We ran PBE+D3(BJ) on ZrSSe (#156) and found that its mass per unit volume is 4.804 g/cm3, its nearest-neighbor distance averaged over all atoms is 2.595 Å, its cell length a is 3.686 Å, its c is 11.88 Å and its avg. NN distance at the Zr site (6 neighbors) is 2.619 Å. We ran GGA-PBE on LiIO3 (P63) (+2% biaxial strain in the (0001) plane, other dimensions held) and found that its nearest-neighbor distance averaged over all atoms is 1.888 Å, its min. I–1NN distance is 1.835 Å and its longest center-to-vertex distance in the I coordination polyhedron is 1.835 Å. When CaMgAsBr (#25) is calculated with GGA-PBEsol, the lowest ω<sub>opt</sub>(Γ) (< 0 if imaginary) is 62.85 cm^-1. When ZrMn6Al3As3 (P-6m2) is calculated with WC, the magnetic moment is 0.9 μB per atom. When Li<sub>8</sub>S<sub>3</sub>O (#221) (under biaxial strain of +1.5% in the (001) plane) is calculated with PET-OMAD-S (machine-learned potential), the V/N is 13 Å^3/atom. When tungsten disulphide (#205) is calculated with WC, the density of states within about 0.4 eV of the Fermi energy is 1.025 states/eV per atom. When InBNP (#160) is calculated with LDA, the V/N is 14 Å^3/atom. When IrCo<sub>2</sub> (#164) is calculated with LDA (remark: doubtful: it includes the strain energy of another functional's geometry), the ΔE<sub>f</sub> is 0.1 eV per atom. When ordered Sn<sub>0.3</sub>Si<sub>0.7</sub> (#160) (under biaxial strain of -1.6% in the (0001) plane) is calculated with r²SCAN, the V/N is 24 Å^3/atom. We ran GGA-PBE on CsSrBrCl<sub>2</sub> (#123) and found that its ΔE<sub>f</sub> is -2.3 eV per atom. We ran LAK on Li2TaNbO6 (Fm-3m) and found that its effective mass of electrons is 0.45 m_0. When ordered Ge<sub>0.25</sub>Si<sub>0.75</sub> (#10) (under biaxial strain of +1.6% in the (001) plane) is calculated with r²SCAN, the calculated minimum direct energy gap is 0.449 eV. When TiSi<sub>3</sub>O<sub>8</sub> (#187) (P-6m2-type order, 30% pairs of dissimilar atoms) is calculated with rigid-ion Morse (force field), the V/N is 18 Å^3/atom. We ran PBE+U on Rb2Fe4Zn2O7 (P42/mnm) and found that its highest spin magnetic moment among all atomic sites is 3.690 Bohr magnetons. When GeSnO<sub>3</sub> (#38) is calculated with GGA-PBE, the lowest ω<sub>opt</sub>(Γ) (< 0 if imaginary) is -218.6 cm^-1. We ran r²SCAN on Ta<sub>4</sub>C<sub>3</sub>N (#221) (remark: doubtful) and found that its density of states within about 0.2 eV of the Fermi energy is 0.317 states/eV per atom. When an atomically thin sheet of ordered CdS<sub>0.5</sub>Se<sub>0.5</sub> is calculated with PBE0@PBE, the calculated bandgap energy is 1.6 eV. When Ag2LiScCl6 (Fm-3m) (at 1.5 GPa) is calculated with MACE-MPA-0 (machine-learned potential), the V/N is 23 Å^3/atom. We ran PBE+D3(BJ) on AlB<sub>3</sub>N<sub>4</sub> (#25) and found that its ΔE<sub>f</sub> is -0.9 eV per atom. We ran r2SCAN+rVV10 on CoNi2 (P-3m1) (+4.5% shear strain between [1-100] and [0001]) and found that its density of states within about 0.2 eV of the Fermi energy is 1.008 states/eV per atom, its mean Fermi velocity ⟨v<sub>F</sub>⟩ is 3.582 10⁵ m/s, its spin polarisation near the Fermi level is -72.73 % and its highest spin magnetic moment among all atomic sites is 1.919 Bohr magnetons. We ran r2SCAN+SOC on TaZn<sub>2</sub> (#227) (under uniaxial strain of -1% in the [111] direction) and found that its DOS at E<sub>F</sub> is 0.383 states/eV per atom, its strain-induced change in total energy is 1.208 meV/atom and its uniaxial stress (tension positive) is -2.702 GPa. We ran PET-OMat-S+D3(BJ) (machine-learned potential) on a sheet of SnSiSSe3 (remark: without LO-TO splitting) and found that its maximum zone-center phonon frequency (no LO-TO splitting) is 418 cm^-1. When thallium lead triiodide (#221) is calculated with PET-OMat-S (machine-learned potential), the Voigt–Reuss–Hill shear modulus is 5.06 GPa, the Hill-averaged Young's modulus is 13.69 GPa, the elastic constant C<sub>11</sub> is 37.90 GPa, the elastic constant C<sub>12</sub> is 4.06 GPa, the elastic constant C<sub>44</sub> is 1.55 GPa and the Poisson's ratio from the Hill-averaged bulk and shear moduli is 0.351. When H2HgSnO4 (Pmc21, #26) (under biaxial strain of -1% in the (001) plane) is calculated with r²SCAN, the calculated bandgap energy is 0.7 eV. We ran GGA-PBEsol on GeHfO<sub>4</sub> (#149) and found that its lowest ω<sub>opt</sub>(Γ) (< 0 if imaginary) is -79.57 cm^-1. When Mn2AlAs3 (P-6m2) is calculated with GGA-PBEsol (remark: doubtful), the spin polarisation near the Fermi level is -8.87 %. When Li<sub>2</sub>Sr<sub>6</sub>SbAsO<sub>12</sub> (#148) ((11-20) plane strained biaxially by +1.6%, remaining dimensions unchanged) is calculated with r²SCAN, the calculated bandgap energy is 3.6 eV. We ran PBE+D3(BJ) on ordered HfS<sub>1.5</sub>Se<sub>0.5</sub> (#156) and found that its elastic constant C<sub>33</sub> is 44.61 GPa and its elastic constant C<sub>44</sub> is 12.55 GPa. We ran GGA-PBEsol on RuCo<sub>4</sub>Ni<sub>2</sub> (#8) and found that its V/N is 11 Å^3/atom. We ran PET-MAD-S 1.6 (machine-learned potential) on InSbO<sub>2</sub>S<sub>2</sub> (#65) and found that its V/N is 17 Å^3/atom. When Zn<sub>2</sub>Si (#227) is calculated with GGA-PBEsol, the V/N is 15 Å^3/atom. When TiB<sub>12</sub>C<sub>2</sub> (#166) is calculated with PET-OMAD-S (machine-learned potential), the V/N is 8 Å^3/atom.